Simulation summary

Within r2SCAN, RhSi3P2 in P1 is found to have a calculated band gap of 0.60 eV.
LuCu₂Si₂ in I4/mmm was studied in r2SCAN, where its Si 3p orbital occupancy per atom equals 3.2 and its occupied Si 3p band centre relative to EF equals -3.96 eV.
Within r2SCAN+U, LiPuF₄ in I4₁/a is found to have a calculated minimum direct band gap of 1.96 eV and a calculated band gap with SOC of 1.79 eV.
Within r2SCAN, Ba₃IrN₃ in P6₃/m is found to have a Ba 5p orbital occupancy per atom of 6.0, an occupied Ba 5p band centre relative to EF of -13.61 eV, an Ir 5d orbital occupancy per atom of 6.9, an occupied Ir 5d band centre relative to EF of -4.42 eV, a N 2p orbital occupancy per atom of 4.3 and an occupied N 2p band centre relative to EF of -3.60 eV.
Within r2SCAN, Nb6PtGe in Pm-3 is found to have a ΔEf of -0.37 eV per atom.
Nb₂Au in I4/mmm was studied in r2SCAN, where its ΔEf equals -0.14 eV per atom.
Within r2SCAN, BaCo₂S₃ in Cmcm is found to have a rate of change of the band gap with pressure of -97.9 meV/GPa, a calculated volume deformation potential of the band gap aV of 3.35 eV, a calculated volume deformation potential of the minimum direct band gap of 3.95 eV, a logarithmic derivative of the magnetic moment with respect to volume of 0.49 and a bulk modulus of elasticity of 34.2 GPa.
Within r2SCAN, La₆FeNiIn₂ in I4mm is found to have a Drude plasma frequency of 3.64 eV, a square root of the mean-square Fermi velocity of 3.99 ×10⁵ m/s, an interconnect figure of merit ρλ of 15.9 ×10⁻¹⁶ Ω m², a smallest principal plasma frequency of 3.58 eV, a Drude plasma energy (maximum over directions) of 3.66 eV and a product of resistivity and electron mean free path along the most favourable axis of 15.8 ×10⁻¹⁶ Ω m².
LaCu₃Co₄O₁₂ in Im-3 was studied in r2SCAN+U, where its principal component of the electric field gradient at the oxygen site equals -13.9 ×10²¹ V/m², its electric field gradient asymmetry η at the oxygen nucleus equals 0.09, its abs(CQ) for O equals 8.63 MHz and its highest-frequency O NQR line equals 2.59 MHz.
YPd4Sn6 in I-42m was studied in r2SCAN, where its Sn 5p orbital occupancy per atom equals 2.6 and its occupied Sn 5p band centre relative to EF equals -3.30 eV.
CeAgVO₅ in C2/c was studied in r2SCAN, where its Ag 4d orbital occupancy per atom equals 9.8, its DOS-weighted average of E − E_VBM over occupied Ag 4d states equals -1.44 eV, its Ce 5d orbital occupancy per atom equals 1.3, its DOS-weighted average of E − E_VBM over occupied Ce 5d states equals -3.36 eV, its Ce 4f orbital occupancy per atom equals 0.9 and its DOS-weighted average of E − E_VBM over occupied Ce 4f states equals -1.70 eV.
RhPtZn₆ in Pmm2 was studied in r2SCAN, where its G-modulus equals 45.9 GPa, its Young's modulus equals 124 GPa, its Poisson's ratio equals 0.35, its crystallographic density Dx equals 10.4 g/cm^3, its bulk modulus of elasticity equals 141 GPa and its universal anisotropy equals 0.63.
InBrF in C2/m was studied in HSE06, where its calculated minimum direct band gap equals 3.45 eV and its calculated band gap with SOC equals 3.24 eV.
Cs₄VPo₄ in P4₂/nmc was studied in r2SCAN+rVV10, where its magnetization M equals 0.00 Bohr magnetons per atom.
Within r2SCAN, Ca₆Pd₅Cu in Immm is found to have an average volume per atom of 21.6 Å^3/atom.
Within r2SCAN, YCo₂SiC in Cmcm is found to have an absorptive part of the interband relative permittivity at 3 eV of 13 and an absorptive part of the interband relative permittivity at 5 eV of 7.5.
Within r2SCAN+rVV10, Al₅Sb₃Se₃ in Pmm2 is found to have a calculated minimum direct band gap of 1.07 eV and a calculated band gap with SOC of 1.02 eV.
Ba₂SrGe₆ in Immm was studied in r2SCAN, where its CIE L* equals 66, its CIELAB red-green coordinate a* equals 3, its yellowness (b*) equals -5 and its C*ab equals 5.
SrPtGa in Pnma was studied in r2SCAN, where its CIE L* equals 76, its CIELAB red-green coordinate a* equals -4, its yellowness (b*) equals 4 and its C*ab equals 6.
Sc2Pt in P-62m was studied in r2SCAN, where its absorptive part of the interband relative permittivity at 3 eV equals 10 and its absorptive part of the interband relative permittivity at 5 eV equals 11.
LiSrB₃S₆ in Cc was studied in r2SCAN, where its average Bader volume of Li equals 4.0 Å³, its average Bader volume of Sr equals 19.5 Å³, its average Bader volume of B equals 4.3 Å³ and its average Bader volume of S equals 32.6 Å³.
Hf₆MoAl in I4/mmm was studied in r2SCAN, where its unscreened free-carrier plasma energy ħω_p equals 2.88 eV, its smallest principal Drude plasma energy ħω_p equals 2.47 eV, its lowest bulk plasmon energy equals 17.28 eV, its LSPR quality factor −ε′/ε″ (λ = 633 nm) equals 0.02, its opaque-surface solar absorptance α_sol equals 41 % and its daylight transmission at 10 nm thickness equals 21 %.
Within r2SCAN, CaAu2Zn2 in I4/mmm is found to have a density of states at the Fermi level of 0.39 per eV per atom.
LaAl₄ in I4/mmm was studied in r2SCAN, where its volume-normalised absorption cross-section of a small spherical particle in water over 400–700 nm equals 11 μm²/μm³ and its volume-normalised absorption cross-section of a small spherical particle in water over 700–1350 nm equals 4.3 μm²/μm³.
Pt₆CuSn in P4/mmm was studied in r2SCAN, where its average interband ε₂ between 800 and 2500 nm equals 40.
Within r2SCAN, VPdAu in I4mm is found to have a product of resistivity and electron mean free path along the least favourable axis of 24.9 ×10⁻¹⁶ Ω m².
cadmium metaarsenate (CdAs₂O₆) in P-31m was studied in r2SCAN, where its ⟨q_Bader⟩(Cd) equals 1.47 e, its ⟨q_Bader⟩(As) equals 2.88 e and its ⟨q_Bader⟩(O) equals -1.21 e.
Within r2SCAN, La₃YNi₄ in Pmm2 is found to have an absorptive part of the interband relative permittivity at 3 eV of 13 and an absorptive part of the interband relative permittivity at 5 eV of 6.2.
MnCo₂Ni₈ in C2/m was studied in r2SCAN, where its incompressibility equals 206 GPa.
Sr₂AuAl₃ in Fmmm was studied in r2SCAN, where its volume-normalised absorption cross-section of a small spherical particle in water over 400–700 nm equals 33 μm²/μm³ and its volume-normalised absorption cross-section of a small spherical particle in water over 700–1350 nm equals 5.6 μm²/μm³.
Within r2SCAN, Pd₃Au₂Ga in Cmmm is found to have an average Bader volume of Pd of 15.6 Å³, an average Bader volume of Au of 17.8 Å³ and an average Bader volume of Ga of 11.4 Å³.
PrRh₆Ge₄ in P-6m2 was studied in r2SCAN, where its average interband ε₂ between 800 and 2500 nm equals 35.